Simulation summary

Task: estimate the DFT-r2SCAN result for La2HfN3 (P-3m1).
Answer: theoretical band gap Eg 0.0 eV